## tetragonal ScMn4P2 [P4_2/mnm, No. 136], (001)-oriented surface, 9.1 Å thick film
DFT-r2SCAN results
remark: doubtful
workfunction: 4.4 eV

## monoclinic CoTe2 [C2/m, No. 12], (110)-oriented surface, 10.0 Å thick film
DFT-PBEsol results
workfunction: 4.8 eV

## Sc5Zn4Al [P4/mmm], (101) surface, 13.0 Å film
DFT-r2SCAN results
workfunction: 3.6 eV

## orthorhombic Rh2B [Pnma, No. 62], (010)-oriented surface, 7.5 Å thick film
DFT-PBEsol results
workfunction: 5.1 eV

## tetragonal YAg8 [I4/mmm, No. 139], (101)-oriented surface, 7.6 Å thick film
optB86b-vdW results
workfunction: 4.2 eV

## tetragonal PtAu8 [I4/mmm, No. 139], (001)-oriented surface, 6.1 Å thick film
EV93 results
remark: doubtful
workfunction: 4.5 eV

## monoclinic Au3Ag2Sn2 [C2/m, No. 12], (110)-oriented surface, 7.6 Å thick film
DFT-r2SCAN results
remark: doubtful: the cells may differ in a second way, such as a distortion that only some of them made, so their differences needn't come from the stated change
workfunction: 4.4 eV

## tetragonal YbFe4Ge2 [P4_2/mnm, No. 136], (100)-oriented surface, 3.5 Å thick film
DFT-PBEsol results
workfunction: 4.4 eV

## monoclinic TaPtS2Se2 [Cm, No. 8], nanosheet, layer count 2
BEEF-vdW results
remark: doubtful
workfunction: 5.1 eV

## IrCo7 [R-3m], (11-20) surface, 6.3 Å film
DFT-PBEsol results
workfunction: 4.6 eV

## tetragonal Rh5Pt2 [I4/mmm, No. 139], (100)-oriented surface, 4.0 Å thick film
DFT-r2SCAN results
workfunction: 4.6 eV

## Y3Pt2Ni, thin film exposing the (110) face, approx. thickness: 12 Å, orientation: {110} (parent cubic basis), substitution: Co for outermost Pt
DFT-r2SCAN results
workfunction: 3.3 eV